First-principles data

Calculations on a bilayer of H-WSTe (S-W-Te from the bottom) on H-WSTe (Te-W-S from the bottom) midway between AbA BcB and AbA CaC stacking (sites lettered from the bottom, anions in capitals) with rev-vdW-DF2 (remark: not checked against measurements; sensitive to the choice of valence shells) yield a total energy referenced to the AbA BcB-stacked structure of 18.73 meV per unit cell and an interlayer gap Δz between the interfacial atomic planes of 3.062 angstrom.